{"compound": "SiO₂(101) (α-cristobalite, 4.9 single silanols/nm²)", "system": "band of the antisymmetric Si-O stretch of O bonded to two Si (one mode per cell) at the reacting site after the step O-H* + Si(nPr)Cl3 → O-SiCl3* + C3H8, 1.6 nm² surface cell", "method": "GGA-PBEsol", "remark": "such values missed their lab check in r2SCAN+rVV10; the product may have lower forms", "harmonic wavenumber [cm-1]": 1112}
{"compound": "p(2×2) buckled-dimer reconstruction of clean Si(100)", "system": "band of the rock of CH3 bonded to N (the 3rd highest in wavenumber of 3 such; 2 modes per cell) at the reacting site after the step SiMe3(NMe2) → SiMe3* + NMe2*, 1.2 nm² surface cell", "method": "r²SCAN+rVV10", "remark": "the product may have lower forms", "harmonic wavenumber (intensity-weighted mean) [cm-1]": 1082, "harmonic wavenumber with D in place of H [cm-1]": 834}
{"compound": "OH-terminated α-Al₂O₃(0001) with 15.3 bridging OH nm⁻²", "system": "band of the bend of OH bonded to two Al and Hf (mixed with the skeletal bend at CH bonded to two C; the 3rd highest in wavenumber of 3 such; 3 modes per cell) at the reacting site after the step O-H* + Hf(MeCp)2Me(OMe) → O-Hf(MeCp)2(OMe)* + CH4, 1.4 nm² surface cell", "method": "GGA-PBEsol", "remark": "such values missed their lab check in r2SCAN+rVV10; the product may have lower forms", "harmonic wavenumber (intensity-weighted mean) [cm-1]": 838}
{"compound": "beta-silicon nitride", "system": "Mg_{Si}, charge -1, Cs symmetry, local vibrational mode: the highest of 3, mostly of atoms other than the defect's Mg", "method": "PBEsol at r²SCAN's lattice", "harmonic wavenumber [cm-1]": 1191}